{"formula": "decomposition of surface-bound CH3NCCH2 to surface-bound CH3NCCH and hydrogen adatom on Ru(10-11)", "xc": "harmonic transition-state theory on rev-vdW-DF2", "remark": "this method missed its lab check on barriers", "base-10 logarithm of the forward reaction rate constant in s⁻¹ at 200 °C": 9.8, "base-10 logarithm of the forward reaction rate constant in s⁻¹ at 300 °C": 10.4, "base-10 logarithm of the forward reaction rate constant in s⁻¹ at 400 °C": 10.8, "base-10 logarithm of the per-site reverse rate constant in s⁻¹ at 300 °C and unit coverages": 6.1, "log10 of the fraction of gas-phase collisions with the surface that lead to reaction at 300 °C": 0.0}